amorphous SiO₂ capped with amorphous HfO₂, Hf atom (bonded to 5 O at 1.95 to 2.12 Å; 4.5 Å from the defect's centre; 1.3 Å into the amorphous HfO2 from the interface) at an O vacancy with added H (charge +3; 0.9 Å into the amorphous HfO2 from the interface) in a stack | PBEsol ΔSCF on HSE06 geometries (remark: atoms' shifts narrowly missed their lab check; one small model of the interface; includes a wider rearrangement of the stack; atoms move off their sites; the passivant doesn't stay bonded at the defect; the frozen core made Hf's shifts 21% too large in test molecules) | Hf 4f core-level shift (CLS) referenced to the same atom in the defect-free cell 1.09 eV | initial-state part of the defect-induced Hf 4f BE shift (same atom, with vs. without the defect) 1.16 eV | final-state relaxation contribution to the Hf 4f BE shift vs. the same atom with no defect -0.07 eV
gas-phase abstraction Ru(MeCp)2 + CH3 → Ru(cyclo[C(CH2)CHCHCHCH])(MeCp) + CH4 | r²SCAN-D4//ωB97X-D3(BJ) (remark: the same calculation in ωB97M-V missed its lab check on transition metals' reaction enthalpies) | enthalpy change of the reaction at 298 K -55.4 kJ/mol
amorphous Ga-Zn oxide (Ga:Zn = 5:1), O atom (bonded to 3 Ga; 3.41 Å from the defect) at an O vacancy (charge 0; the missing O was bonded to 3 Ga; nearest metals Ga at 1.5 Å, Ga at 1.6 Å, Ga at 2.8 Å, Ga at 3.1 Å and Ga at 3.7 Å) | r2SCAN (remark: not checked against measurements; a learned potential made the glass; with the core hole its sign may differ) | initial-state chemical shift of the O 1s binding energy from its mean in the defect-free film 0.11 eV | O 1s BE shift (initial state only, same atom, defective minus pristine) 0.08 eV
hydroxylated (0001) surface of hexagonal La₂O₃ with 10.0 OH groups per nm², Cl atom (bonded to Hf, and to La of the surface) of intact adsorbed HfCl4, adsorbed at an areal density of 0.83/nm² | HSE06 ΔSCF on r²SCAN+rVV10 geometries (remark: its lab check passed, but had no case like this; one of several forms of this termination; the surface is metastable, as it has a lower form; a bond of the surface opens; a little less sure, as it converged slowly) | EB(Cl 2p3/2) (adsorbate-free surface E_vac = 0, calibrated to one experimental line) 202.41 eV
β-Si3N4(0001) with 6.0 NH2 and 6.0 NH per nm², band of the rock of CH3 bonded to Si (mixed with the antisymmetric Si-C stretch of CH3 bonded to Si; the 3rd highest in wavenumber of 3 such; one mode per cell) at the reacting site after the step N-H* + SiMe3Cl → N-SiMe2Cl* + CH4, 1.5 nm² cell | rev-vdW-DF2 (remark: not checked against measurements; the product may have lower forms) | IR intensity per cell from the dynamic dipole normal to the surface 0.6 km/mol
AbbA BaaB-stacked GaSe-type In₂SSe bilayer, upper layer Se-In-In-S and lower layer S-In-In-Se from the bottom, stacking listed bottom to top, anions in uppercase | r²SCAN+rVV10 (remark: not checked against measurements) | vacuum-aligned VBM (upper-side vacuum as zero, at 0.19 of the Γ-to-K path) -6.249 eV | contribution of layer 1 from the bottom to the valence band maximum 50 % | contribution of layer 2 from the bottom to the valence band maximum 50 % | conduction band edge at Γ with respect to the vacuum level above the slab -4.590 eV | layer-resolved CBM weight (layer 1, numbered bottom to top) 50 % | layer-resolved CBM weight (layer 2, numbered bottom to top) 50 %
fluorinated monoclinic ZrO2(-111), with 18.0 F per nm², reaction Zr* + 4 F* + SiH4(g) → Zr vacancy + ZrHF3(g) + SiH3F(g) at a top Zr atom (originally bonded to 6 F; already out on the surface, 6.4 Å from its lattice site), in a rebuilt form of the surface, 1.33 nm² cell | ωB97M-V//r²SCAN+rVV10 (remark: r2SCAN+rVV10 missed its lab check on which materials etch; the surface has many rebuilt forms, and lower ones may exist; the surface is metastable, as it has a lower form) | total reaction energy per atom removed 3.54 eV
ferroelectric LN (space group #161), Sr incorporated on the Nb sublattice (SrNb) | HSE06 | most positive thermodynamically stable charge state 3 e | lowest value of q among the stable charge states -3 e
amorphous indium zinc oxide with an atomic In:Zn ratio of 2:1, In atom (bonded to 6 O; 3.79 Å from the defect) at an O vacancy (charge +2; the missing O was bonded to 3 In; nearest metals In at 2.0 Å, In at 2.5 Å, In at 3.4 Å, In at 3.5 Å and In at 3.7 Å) | r2SCAN (remark: not checked against measurements; a learned potential made the glass; without the cell's charged background, about 0.2 eV higher per unit of positive charge; with the core hole its sign may differ) | initial-state chemical shift of the In 1s binding energy from its mean in the defect-free film 0.16 eV | In 1s BE shift (initial state only, same atom, defective minus pristine) 0.01 eV
wurtzite aluminium nitride, Si incorporated on the Al sublattice next to Ti incorporated on the Al sublattice (SiAl–TiAl), lowest formation energy configuration for each q | HSE06 (remark: a charge isn't stable at this strain; not checked against measurements) | Fermi level above EV at which the stable charge state changes between 0 and -1, with +2% biaxial strain in the (001) plane 5.251 eV
Sn-doped 2H-MoTe₂ (P63/mmc) with 4.17% of Mo sites substituted (5.4×10²⁰ cm⁻³), bulk layered structure, periodically repeated neutral impurities, r2SCAN+rVV10 lattice of the pure host, spin-orbit coupling not included | LAK on r²SCAN+rVV10 geometries (remark: not checked against measurements; the conduction band edge is ill-defined) | shift ΔE of the lowest CBM-derived majority-spin level upon doping -0.339 eV | spectral weight of the lowest level arising from conduction-band-edge splitting in the majority-spin channel 11 % | doping-induced shift of the second-lowest majority-spin CBM sublevel -0.066 eV | majority-spin spectral weight of the second-lowest split conduction-band-edge level 49 % | majority-spin doping-induced shift of the third-lowest split conduction band edge level 0.277 eV | majority-spin spectral weight of the third-lowest split conduction-band-edge level 17 %
amorphous In-Zn oxide (In:Zn = 1:2), O atom (bonded to 4 Zn; 3.28 Å from the defect) at an O vacancy (charge +2; the missing O was bonded to 2 In and 2 Zn; nearest metals Zn at 2.3 Å, Zn at 2.3 Å, In at 2.7 Å, In at 3.0 Å and Zn at 3.0 Å) | r2SCAN (remark: such values missed their lab check; a learned potential made the glass) | ¹⁷O quadrupolar coupling constant C_Q -3.25 MHz | electric field gradient asymmetry parameter 0.79